- hydroxylated monoclinic ZrO2(-111), with 4.5 bridging OH per nm², (2,4-dimethylpentadienyl)(ethylcyclopentadienyl)ruthenium adsorbed, 1.33 nm² cell: r2SCAN+rVV10 shortest distance from the molecule's C to the surface's Zr 2.88 Å, net Bader charge of the adsorbed molecule 0.01 e